First-principles data

compound & symmetry & case & method & remark & result \\
\hline
lone lithium atom on a free-standing one-layer 1H-MoS$_{2}$ membrane with a top-side S vacancy dimer & - & - & r2SCAN+rVV10 & not checked against measurements & activation energy for passing through the sheet from above, starting from the landing site 4.61 eV; out-of-plane diffusion barrier across the sheet from the bottom side, from the landing site 4.58 eV \\
β-Ga$_{2}$O$_{3}$ & - & vacancy–C defect pair (V$_{\mathrm{O}}$–C$_{\mathrm{O}}$), charge +2, on the O site with 4 Ga at 1.87 to 2.08 Å and the O site with 3 Ga at 1.84 to 1.94 Å, atom: Ga with 4 O at 1.88 to 2.19 Å and 1 C at 1.97 Å, 2.0 Å from the defect & r²SCAN & - & ground-state Bader charge of Ga 1.73 e; Bader charge difference Δq of Ga (defective minus pristine crystal) -0.27 e \\
diamond cubic Si & Fd$\bar{3}$m & Cl–C defect pair (Cl$_{\mathrm{i}}$–C$_{\mathrm{Si}}$), most favourable atomic arrangement for each defect charge & HSE & - & formation energy change ΔE$_{form}$ at the VBM for defect charge +1 and a -1.5% hydrostatic change in cell volume -44 meV; formation energy change ΔE$_{form}$ at the VBM for defect charge +1 and a +1.5% hydrostatic change in cell volume 39 meV; ΔE$_{f}$ at -2% biaxial strain in the (001) plane, lowest-energy defect orientation, q = +1, E$_{F}$ = E$_{VBM}$ -15 meV; ΔE$_{f}$ at +2% biaxial strain in the (001) plane, lowest-energy defect orientation, q = +1, E$_{F}$ = E$_{VBM}$ 192 meV; strain-induced shift in formation energy for the lowest-energy defect orientation, uniaxial stress along [110], -1% strain, q = +1, E$_{F}$ = E$_{VBM}$ -28 meV; strain-induced shift in formation energy for the lowest-energy defect orientation, uniaxial stress along [110], +1% strain, q = +1, E$_{F}$ = E$_{VBM}$ -32 meV \\
(101) surface of α-cristobalite SiO$_{2}$ with a single-silanol density of 4.9 nm⁻² & - & Hf atom (in Cl3HHfInO2; bonded to O and 3 Cl, and to O of the surface) of the adsorbed product of the step In-O-H* + HfCl4 → In-O-HfCl3* + HCl (earlier: InMe3 binds at O-H and loses Me as CH4, then H2O replaces the grafted group's Me with OH, releasing CH4 (twice)), 0.61 nm⁻² coverage & HSE06 ΔSCF on r2SCAN+rVV10 geometries & not checked against measurements; the product may have lower forms; less sure for a transition metal in a compound & ΔE$_{B}$(Hf 4f7/2) relative to Hf bound to 4 Cl in HfCl$_{4}$(g) -1.46 eV \\
InPd$_{5}$Se & P4/mmm & r²SCAN geometry & HSE06 + Boltzmann transport with a constant relaxation time & the same calculation in r2SCAN missed its lab check on Hall coefficients for a constant mean free path & ordinary Hall coefficient R$_{0}$ at 295 K in a weak field parallel to a (negative for electron-like carriers) -4.81 ×10⁻¹⁰ m³/C; ordinary weak-field Hall coefficient at 295 K with the field along the c axis (negative for electron-like carriers) -0.833 ×10⁻¹⁰ m³/C; ordinary Hall coefficient R$_{0}$ in the weak-field limit at 295 K, averaged over directions (negative for electron-like carriers) -3.48 ×10⁻¹⁰ m³/C \\
AlAgLi$_{2}$ & F$\bar{4}$3m & grain-boundary-free, perfectly rough surfaces (p = 0), orientationally averaged & r2SCAN with spin–orbit coupling + a Boltzmann size-effect model & not checked against measurements; its bulk resistivity comes from a calculation that missed its lab check & thin-film resistivity at 295 K and 5 nm thickness 14.8 μΩ cm; thin-film resistivity at 295 K and 10 nm thickness 10.9 μΩ cm; thin-film resistivity at 295 K and 20 nm thickness 8.74 μΩ cm; thin-film resistivity at 295 K and 50 nm thickness 7.43 μΩ cm \\
gas-phase EI fragmentation pathway TaOI + e⁻ → TaO + I⁺ + 2e⁻ & - & - & r2SCAN-D4//ωB97X-D3(BJ) & not checked against measurements; includes a large, rough spin-orbit shift; a ground state's spin is unsure & thermochemical threshold at 0 K 13.61 eV \\
hydroxylated m-HfO$_{2}$($\bar{1}$11) with terminal and bridging OH coverages of 2.3 and 2.3 nm⁻² & - & intact adsorbed (3-aminopropyl)triethoxysilane, 0.76 nm⁻² coverage & r2SCAN on r2SCAN+rVV10 geometries & partly dissociated, with a bond stretched by over 18%; a bond of the surface opens & adsorbate-induced vacuum level shift relative to the adsorbate-free surface -0.81 eV \\